Task: estimate the DFT-LDA result for MgPdS2 [C2/m].
Answer: density 4.61 g/cm^3 and signed distance to the hull of all other phases (positive above) 139 meV/atom

Q: What does r²SCAN+rVV10 give for RbNbS2 [P-6m2]?
A: The density is 4.83 g/cm^3, the signed distance to the hull of all other phases (positive above) is 25 meV/atom and the cohesive energy of the solid is 4.82 eV/atom.

Q: What does r2SCAN meta-GGA give for ScInO3 [R-3]?
A: The density is 5.65 g/cm^3, the signed distance to the hull of all other phases (positive above) is 37 meV/atom and the cohesive energy of the solid is 5.81 eV/atom.

Task: estimate the r²SCAN+rVV10 result for SrPb4Se5 [R-3m].
Answer: density 7.42 g/cm^3, signed distance to the hull of all other phases (positive above) 12 meV/atom and cohesive energy of the solid 3.79 eV/atom

Task: estimate the r2SCAN meta-GGA result for Sc2CO [R-3m].
Answer: density 4.09 g/cm^3, signed distance to the hull of all other phases (positive above) 20 meV/atom, cohesive energy of the solid 6.75 eV/atom and electronic DOS g(EF) 0.02 per eV per atom

Q: What does r2SCAN meta-GGA give for Be2Si3O8 [C2]?
A: The density is 2.51 g/cm^3, the signed distance to the hull of all other phases (positive above) is 46 meV/atom and the cohesive energy of the solid is 6.38 eV/atom.

Q: What does r2SCAN meta-GGA give for SrFe2S3 [Pmc2_1]?
A: The density is 3.83 g/cm^3, the signed distance to the hull of all other phases (positive above) is 42 meV/atom and the cohesive energy of the solid is 4.48 eV/atom.

Task: estimate the r2SCAN meta-GGA result for Zr5BC4 [I4/m].
Answer: density 6.40 g/cm^3, signed distance to the hull of all other phases (positive above) 111 meV/atom, cohesive energy of the solid 7.40 eV/atom and electronic DOS g(EF) 0.22 per eV per atom